{"formula": "orthorhombic YSc3AlInAs6", "sg": "Pmm2, #25", "case": "V_As^0 defect (site 3 of 6), 24-atom cell", "xc": "DFT (LDA)", "D(E) averaged from about 0.4 eV below to about 0.4 eV above E_F [states/eV per atom]": 0.362}
{"formula": "monoclinic ordered Hf0.375Ti0.625Si", "sg": "Pm, #6", "case": "Al_Si defect (site 8 of 8), 6.25% Al", "xc": "DFT-PBEsol", "D(E) averaged from about 0.4 eV below to about 0.4 eV above E_F [states/eV per atom]": 0.380}
{"formula": "rhombohedral InBP2", "sg": "R3m, #160", "case": "V_In^0 defect, 28-atom cell", "xc": "r2SCAN+D3(BJ)", "D(E) averaged from about 0.4 eV below to about 0.4 eV above E_F [states/eV per atom]": 0.154}
{"formula": "rock-salt AlAs", "case": "Zn_Al defect, 3.7% Zn", "xc": "DFT-PBEsol", "remark": "doubtful: the k-mesh, or the interpolation on it, may be too coarse", "D(E) averaged from about 0.4 eV below to about 0.4 eV above E_F [states/eV per atom]": 0.372}
{"formula": "alpha′-Ag3In", "case": "V_Ag^0 defect, 32-atom cell", "xc": "DFT-PBEsol", "remark": "doubtful", "D(E) averaged from about 0.4 eV below to about 0.4 eV above E_F [states/eV per atom]": 0.326}
{"formula": "orthorhombic MoReS4", "sg": "Pmma, #51", "case": "Re_Mo^0 defect, 24-atom cell", "xc": "DFT (LDA)", "D(E) averaged from about 0.4 eV below to about 0.4 eV above E_F [states/eV per atom]": 0.407}
{"formula": "monoclinic Pt3Zn3Al2", "sg": "Pm, #6", "case": "Pb_Al defect (12-fold site), 1 in 8", "xc": "DFT (LDA)", "D(E) averaged from about 0.4 eV below to about 0.4 eV above E_F [states/eV per atom]": 0.298}
{"formula": "monoclinic W2MoSi6", "sg": "C2/m, #12", "case": "V_Si^0 defect (next to 2 Mo, 5 Si and 3 W), 27-atom cell", "xc": "DFT-PBEsol", "D(E) averaged from about 0.4 eV below to about 0.4 eV above E_F [states/eV per atom]": 0.350}
{"formula": "tetragonal NbW2Mo2", "sg": "I4mm, #107", "case": "V_W^0 defect (14-fold site), 25-atom cell", "xc": "DFT-PBE", "D(E) averaged from about 0.4 eV below to about 0.4 eV above E_F [states/eV per atom]": 0.631}
{"formula": "rhombohedral Si2CGe", "sg": "R3m, #160", "case": "Ge_Si^0 defect (next to 1 C), 28-atom cell", "xc": "DFT-r2SCAN", "D(E) averaged from about 0.4 eV below to about 0.4 eV above E_F [states/eV per atom]": 0.083}
{"formula": "cubic LiAg3", "sg": "Fm-3m, #225", "xc": "DFT-PBEsol", "D(E) averaged from about 0.4 eV below to about 0.4 eV above E_F [states/eV per atom]": 0.286}
{"formula": "hexagonal TaPbS2", "sg": "P6_3/mmc, #194", "case": "In_Pb defect, 1 in 8", "xc": "DFT-r2SCAN", "remark": "doubtful", "D(E) averaged from about 0.4 eV below to about 0.4 eV above E_F [states/eV per atom]": 0.309}
{"formula": "orthorhombic PtSi", "case": "Al_Si defect, 12.5% Al", "xc": "DFT-PBE", "D(E) averaged from about 0.4 eV below to about 0.4 eV above E_F [states/eV per atom]": 0.218}
{"formula": "Ti2SiGe", "sg": "Pmmm", "case": "neutral Ti vacancy (site 2 of 2), 32-atom cell", "xc": "DFT-PBE", "D(E) averaged from about 0.4 eV below to about 0.4 eV above E_F [states/eV per atom]": 0.652}
{"formula": "tetragonal NiCo2S4", "sg": "I4_1/amd, #141", "case": "Ge_Co defect, 1 in 8", "xc": "DFT-PBEsol", "D(E) averaged from about 0.4 eV below to about 0.4 eV above E_F [states/eV per atom]": 0.553}
{"formula": "tetragonal CuMnSb", "sg": "I-4m2, #119", "case": "Cd_Sb defect, 1 in 8", "xc": "DFT-PBEsol", "D(E) averaged from about 0.4 eV below to about 0.4 eV above E_F [states/eV per atom]": 0.419, "total spin magnetic moment of the cell [μB]": 0.079, "maximum local spin moment [μB]": 3.816}
{"formula": "cubic PtZn2", "sg": "Fm-3m, #225", "case": "V_Pt^0 defect, 24-atom cell", "xc": "DFT-r2SCAN", "D(E) averaged from about 0.4 eV below to about 0.4 eV above E_F [states/eV per atom]": 0.317}
{"formula": "orthorhombic ordered PtGe0.5Si0.5", "sg": "Pmma, #51", "xc": "DFT-r2SCAN", "D(E) averaged from about 0.4 eV below to about 0.4 eV above E_F [states/eV per atom]": 0.173}
{"formula": "HfNbCN", "sg": "R3m", "case": "Bi substituting for Nb, 1 in 7", "xc": "DFT-r2SCAN", "D(E) averaged from about 0.4 eV below to about 0.4 eV above E_F [states/eV per atom]": 0.284}
{"formula": "tetragonal TiHf2C2N", "sg": "I4mm, #107", "xc": "SCAN", "D(E) averaged from about 0.4 eV below to about 0.4 eV above E_F [states/eV per atom]": 0.223}
{"formula": "TiVP2Te6", "sg": "C2", "case": "Se substituting for P, 16.7% Se", "xc": "r2SCAN+rVV10", "D(E) averaged from about 0.4 eV below to about 0.4 eV above E_F [states/eV per atom]": 0.428, "spin polarization near the Fermi level [%]": 16.57, "total spin magnetic moment of the cell [μB]": 4.971, "maximum local spin moment [μB]": 2.174}
{"formula": "hcp Zn (10-10) surface", "case": "11.4 Å film", "xc": "RPBE", "D(E) averaged from about 0.4 eV below to about 0.4 eV above E_F [states/eV per atom]": 0.283}
{"formula": "β-tin Si", "case": "In_Si defect, 1 in 48", "xc": "DFT-r2SCAN", "D(E) averaged from about 0.4 eV below to about 0.4 eV above E_F [states/eV per atom]": 0.351}
{"formula": "Pd", "xc": "DFT-r2SCAN", "remark": "doubtful", "D(E) averaged from about 0.4 eV below to about 0.4 eV above E_F [states/eV per atom]": 1.542}